DFT results

IrMg2Si2(100) surface [P4/mbm] (thickness t = 9.3 Å) was studied in r²SCAN+SOC, where its workfunction equals 4.0 eV. Within DFT-HSE06, Cu2Hf(11-20) surface [P6/mmm] (thickness t = 6.3 Å) is found to have a workfunction of 4.1 eV. The (001) face of mercury selenide (HgSe) [Pmmn] (thickness t = 12.8 Å) was studied in DFT-r2SCAN, where its workfunction equals 4.8 eV. Within DFT-PBEsol, NiPd4Mg5(101) surface [P4/mmm] (thickness t = 11.8 Å) (remark: doubtful) is found to have a workfunction of 3.8 eV. The (10-10) surface of Pd5Ni [R32] (8.1 Å film) was studied in DFT-PBEsol, where its workfunction equals 4.8 eV. Within DFT-HSE06, Pt2YSrP2(11-20) surface [P-3m1] (thickness t = 4.1 Å) is found to have a workfunction of 3.7 eV. Within HSEsol, CuNi3Co6(010) surface [Amm2] (thickness t = 12.3 Å) (remark: doubtful: the run may have ended in a false, metastable or unconverged electronic or spin state) is found to have a workfunction of 4.3 eV. BiVO3(100) surface [Pnma] (thickness t = 11.2 Å) was studied in DFT-PBEsol, where its workfunction equals 3.7 eV. Within vdW-DF3-opt2, a (0001) slab of RuV2 (slab thickness ca. 13 Å, Miller indices {111} in the underlying cubic lattice, Ta substitution at the outermost V positions) is found to have a workfunction of 3.8 eV. Within DFT-PBEsol, a (100) slab of Al2Ni (slab thickness ca. 13 Å, Miller indices {111} in the underlying cubic lattice, In substitution at the outermost Al positions) (remark: doubtful: the cells may differ in a second way, such as a distortion that only some of them made, so their differences needn't come from the stated change) is found to have a workfunction of 4.1 eV. Within DFT-r2SCAN, a (10-11) film of Zn4Al (about 10 Å thick ({733} on the underlying cubic axes)) is found to have a workfunction of 4.2 eV. Co2Fe(001) surface [C2/m] (thickness t = 7.9 Å) was studied in DFT-PBEsol, where its workfunction equals 4.4 eV. Within DFT-r2SCAN, Zn6TiZr5(010) surface [Cmmm] (thickness t = 20.7 Å) is found to have a workfunction of 4.0 eV. W-site Ga in a sheet of WSeTe (Ga doping level: 25%) was studied in r²SCAN+SOC (remark: doubtful), where its workfunction equals 5.3 eV. PtNbSi(010) surface [Pnma] (thickness t = 7.6 Å) was studied in DFT (LDA), where its workfunction equals 4.6 eV. The (100) face of diiron boride (Fe2B) [I4/mcm] (thickness t = 7.5 Å) was studied in DFT-HSE06 (remark: doubtful), where its workfunction equals 3.2 eV. When Fe2B (I4/mcm) is measured, the work function is 3.3 eV. Within vdW-DF3-opt2, Sc4BBrCl4(010) surface [C2/m] (thickness t = 5.3 Å) is found to have a workfunction of 3.1 eV. Within DFT-PBEsol, MoHfSi(10-10) surface [P-62m] (thickness t = 6.1 Å) is found to have a workfunction of 4.2 eV. Within HSE12s, Re4YSi2(001) surface [P42/mnm] (thickness t = 8.2 Å) is found to have a workfunction of 4.6 eV. CuPt3Mn(010) surface [Cmcm] (thickness t = 9.2 Å) was studied in DFT-HSE06 (remark: not the ground state), where its workfunction equals 5.6 eV. Within DFT-PBEsol, NiZrSi(100) surface [Imm2] (thickness t = 7.8 Å) is found to have a workfunction of 4.3 eV. Within MS0, the (110) surface of TiTaCo2 [P4/mmm] (6.0 Å film) is found to have a workfunction of 4.3 eV. Within DFT-PBEsol, a (110) slab of Ag4Zr (slab thickness ca. 14 Å, Miller indices {210} in the underlying cubic lattice, Zn substitution at the outermost Ag positions) is found to have a workfunction of 4.6 eV. Within r²SCAN+SOC, the (100) surface of Ag4Cu3 [I4mm] (7.1 Å film) is found to have a workfunction of 4.2 eV. Within HISS, a (001) slab of Rh3Zr2Hf (~15 Å thick, indexed on the ordered crystal's axes, outermost Rh replaced by Co) is found to have a workfunction of 4.1 eV. Within DFT-r2SCAN, NiCrSrP2(100) surface [I-4m2] (thickness t = 7.6 Å) (remark: doubtful) is found to have a workfunction of 4.0 eV. The (100) surface of Ta4CoSi [I422] (6.1 Å film) was studied in DFT-r2SCAN, where its workfunction equals 3.5 eV. Within r²SCAN+D3(BJ)+SOC, the (100) surface of BaCaSb [P4/nmm] (7.4 Å film) is found to have a workfunction of 2.8 eV. ordered Hf0.8Zr0.2C(110) surface [I4/mmm] (thickness t = 6.9 Å) was studied in DFT-r2SCAN, where its workfunction equals 3.8 eV. Within HISS, a (100) film of Mg2LaZn2 (about 9 Å thick (on the ordered crystal's own axes)) is found to have a workfunction of 3.3 eV. Within DFT-PBEsol, the (10-11) surface of Sr4Te3 [R-3m] (11.9 Å film) is found to have a workfunction of 3.0 eV. Within HSE12s, the (10-10) surface of LaVN2 [P3121] (6.4 Å film) (remark: doubtful) is found to have a workfunction of 3.0 eV.